## triclinic WAs14O24 in P1, #1
a calculation of effective masses (r2SCAN on HSE06's structure, without spin-orbit coupling) results
DOS effective mass of electrons mde: 4.34 m_0
hole DOS mass: 19.39 m_0
minimum interband spacing to the next-higher band over near-edge electron states: 0.16 eV
smallest principal value of the conduction-band effective mass tensor: 4.12 m_0
electron effective mass in the heaviest direction: 15.83 m_0
energy separation between the CBM and the opposite-spin conduction band edge: 0.00 eV

## zinc blende ZnS in F-43m, #216
HSE results
net spin moment: 0.0 μB per atom

## cubic antiperovskite Ca3BiN, donors: 5, acceptors: 5, bias: 0.3
Kwant, on bands from r2SCAN with spin-orbit coupling results
tunnelling current at a reverse bias of 0.3 V: 7 log₁₀ of A/cm²
zero-bias tunnelling resistance-area product R0A: -7.1 log₁₀ of Ω cm²
J_peak (forward tunnelling): 5.6 log₁₀ of A/cm²

## rhombohedral Zn4TeSe3 in R3m, #160
r2SCAN+rVV10 results
heat of formation: -0.7 eV/atom

## orthorhombic MnFeGaO4 in Imma, #74
r2SCAN+U results
heat of formation: -2.0 eV/atom

## monoclinic Sc5TaC4 in C2/m, #12
r2SCAN, for the best-conducting or the mean polarisation results
remark: above a zero of ε1 at 0.55 eV that is too damped to count
lowest plasmon energy (best-conducting or mean polarization): 15.70 eV

## La4GeP2 in I-42d
r2SCAN+rVV10 results
theoretical density: 6.06 g/cm3
energy above the convex hull of competing phases: 28 meV per atom
E_coh: 5.36 eV/atom
DOS at the Fermi level: 0.99 per eV per atom

## hexagonal BaAgZn (11-24) in P6_3/mmc, #194
r²SCAN results
E_surf: 0.6 J/m2

## orthorhombic HfGeTe4 in Cmc2_1, #36, temperature: 300
HSE06+D3 results
highest principal lattice thermal conductivity at 300 K from the Peierls–Boltzmann equation with the HSE06 hybrid functional: 6.57 W m-1 K-1
directionally averaged lattice thermal conductivity κL of the isotopically pure crystal at 300 K from the HSE06 phonon BTE: 3.85 W m-1 K-1
4ph share of the total scattering rate of heat-carrying phonons at 300 K (HSE06 phonon BTE): 4.0 %
HSE06 BTE mean free path Λ50 at 50% thermal conductivity accumulation at 300 K: 47.8 nm
phonon thermal conductivity along a at 300 K from the BTE with HSE06 force constants: 6.57 W m-1 K-1
lattice thermal conductivity κb at 300 K from HSE06 BTE calculations: 1.69 W m-1 K-1

## CuCdGaS3 in Cc, temperature: 300
derived from AMSET without the carriers' screening of phonons (r2SCAN's bands fitted to HSE06's, with spin-orbit coupling), and from the phonons' Boltzmann equation (r2SCAN+rVV10) results
peak p-type ZT at 600 K with the lattice thermal conductivity scaled from 300 K: 0.264

## LaCu2Ga2 in P4/nmm
r²SCAN results
heat of formation: -0.5 eV/atom

## LaIrSn in P-62m
r2SCAN, from the optical spectrum results
Drude plasma frequency: 2.72 eV

## Y2ReTc3 in P63/mmc
r²SCAN results
net spin moment: 0.0 μB per atom

## triclinic Zr7N8 in P-1, #2
r2SCAN, for the best-conducting or the mean polarisation results
lowest plasmon energy (best-conducting or mean polarization): 2.36 eV

## monoclinic HfNF in P2_1/c, #14
DD-r2SCANH with spin-orbit coupling results
smallest vertical gap relative to the band gap Eg, both from DD-r2SCANH: 0.45 eV

## cubic Mg2OsH6 in Fm-3m, #225
r2SCAN with independent particles and HSE06's gap, at long wavelengths results
independent-particle birefringence Δn in the long-wavelength limit: 0.000
static refractive index in the independent-particle approximation: 2.18